Calculated properties

Calculations on the etch step *Zn + *OH + HBr(g) → *Zn-Br + H2O(g) (HBr turning OH into H2O, with its Br going to Zn; once the site has reacted with 1 HBr) on bare amorphous InGaZnO4 (1.16 nm² cell) with RPBE//r2SCAN+rVV10 (remark: not checked against measurements; one patch of a glass that a learned potential made) yield a reaction energy (from the separated reactants to the separated products) of 0.36 eV. With HSE06 on r2SCAN geometries, we obtain for 4H-SiC (space group P6₃mc) with 1.56% of the Si atoms replaced by Ge (7.6×10²⁰ cm⁻³) (charge-neutral periodic doping, hexagonal site bonded to 4 carbon atoms, cell fixed to the undoped r2SCAN lattice, dopant site symmetry 3m, no spin-orbit interaction) (remark: not checked against measurements) a calculated band gap of the undoped host of 3.136 eV. Calculations on a surface Si atom (bonded to H and 3 N; 2.2 Å below the adsorbate-free surface's top heavy atom) beside reacted SiHMe3 (split into C3H9Si (on N) and H (on Si)) on amorphous Si3N4 (NH2: 4.3 nm⁻², NH: 4.3 nm⁻²) (surface concentration Γ = 0.86 nm⁻²) with r2SCAN ΔSCF on r2SCAN+rVV10 geometries (remark: its lab check passed, but had no case like this; one small patch, and a learned potential made the glass; the surface is metastable, as it has a lower form; other products may be lower) yield a core-level Si 2p3/2 binding energy (from the vacuum level of the adsorbate-free surface, calibrated to one measured line) of 104.69 eV, a core-level Si 2p3/2 binding-energy shift (relative to the substrate's own line) of -0.54 eV, an initial-state part of the Si 2p3/2 shift (relative to the substrate's own line) of -0.61 eV and a final-state (screening) part of the Si 2p3/2 shift (relative to the substrate's own line) of 0.07 eV. With B2GP-PLYP-D3(BJ)//ωB97X-D3(BJ), we obtain for the gas-phase dissociative ionization e⁻ + OsO3F → OsO2F⁺ + O + 2 e⁻ (remark: not checked against measurements) a thermochemical threshold energy at 0 K of 13.84 eV. Calculations on the aqueous cleavage of the Si-Si bond of Si(AsH2)(SiH3)(OH)-SiH3 (a cluster model of silicon with arsenic) by F⁻ (3 further explicit waters, etchant at 1 mol/L, associative path) with ωB97M-V/SMD//B3LYP-D4 (remark: this method missed its lab check; the change with temperature is unreliable) yield a Gibbs energy barrier at 80 °C (largest rise from the reactants or any minimum reached first) of 77.0 kJ/mol and a log10 of the Eyring rate per bond in s⁻¹ (80 °C, 1 mol/L of etchant) of 1.5. Calculations on the band of the As-H stretch of AsH2 bonded to Si (the lower in wavenumber of 2 such; one mode per cell) at the reacting site after the step AsH3(g) → AsH2* + H* (at the two atoms of one dimer (bare Si and bare Ge)) on clean 2×1-reconstructed Si(001) surface (computational cell 2.4 nm² in area) with rev-vdW-DF2 (remark: the product may have lower forms) yield a harmonic wavenumber of 2009 cm-1. Calculations on Si–N bond cleavage by F⁻ in the silicon nitride cluster model Si(NH2)2F-NHSiH3 in aqueous solution (explicit solvation by 2 further H2O, 1 mol dm⁻³ etchant, by an associative mechanism) with LC-ωPBE-D3(BJ)/SMD//B3LYP-D4 (remark: this method missed its lab check; in ωB97M-V/SMD it lies below a neighboring minimum, so is no barrier from that side) yield a Gibbs energy of the fourth transition state relative to the separated reactants (H transfer, 25 °C) of 54.0 kJ/mol. With r2SCAN on r2SCAN+rVV10 geometries, we obtain for an isolated slab of 4 cation layers cleaved from bulk rutile TiO2 (P42/mnm) along the (110) plane (2×1 supercell, 2 × (NH substituted for O) per 38 Å² cell on each surface) (remark: not checked against measurements; these methods wrongly put other TiO2 phases below rutile) an energy relative to the bulk rutile (P42/mnm) phase and free NH3 and H2O at 0 K of 447.1 meV per cation.